{"compound": "SrMg2PtSi", "space_group": "I4mm", "system": "(100) surface, 11.0 Å film", "method": "HSE06", "remark": "doubtful: it includes the strain energy of another functional's geometry", "surface energy [J/m²]": 1.09}
{"compound": "(11-20) trigonal Zr2TaSiC4 surface", "space_group": "No. 156", "system": "8.5 Å thick", "method": "r2SCAN", "density of states within about 0.2 eV of the Fermi level [states/eV per atom]": 0.257}
{"compound": "Ru3Co2NiCu2", "space_group": "C222", "system": "Pt substituting for Ru (next to 4 Co, 4 Cu and 4 Ru), 1 in 12", "method": "r2SCAN", "density of states within about 0.4 eV of the Fermi level [states/eV per atom]": 0.988, "spin polarisation near the Fermi level [%]": -14.62, "net spin moment of the cell [μB]": 22.17, "largest spin moment on one atom [μB]": 1.842}
{"compound": "orthorhombic ordered Sn0.125Ge0.625Si0.25", "space_group": "No. 25", "system": "neutral Ge-site vacancy (V_Ge) (next to 3 Ge and 1 Si), 32-site supercell, all Δμ = 0 relative to the elemental phases", "method": "LDA", "remark": "doubtful: it includes the strain energy of another functional's geometry", "formation energy [eV]": 2.88}
{"compound": "Ga4NAs2Sb", "space_group": "I-42m", "system": "(100) surface, 13.8 Å film", "method": "HSE12", "remark": "doubtful", "work function [eV]": 4.92}
{"compound": "(0 0 1) orthorhombic TiCoAl surface", "space_group": "No. 63", "system": "8.0 Å thick", "method": "HSE12s", "remark": "doubtful: it includes the strain energy of another functional's geometry", "surface energy [J/m²]": 2.42}
{"compound": "(1 1 0) tetragonal LaYAl2 surface", "space_group": "No. 123", "system": "15.5 Å thick", "method": "r²SCAN+rVV10", "surface energy [J/m²]": 1.15}
{"compound": "monoclinic HfSn2GeO8", "space_group": "No. 8", "system": "neutral O-site vacancy (V_O) (site 1 of 8), 36-atom supercell", "method": "r²SCANh", "calculated widest gap near the Fermi level [eV]": 3.571, "calculated gap between filled and empty levels [eV]": 3.571}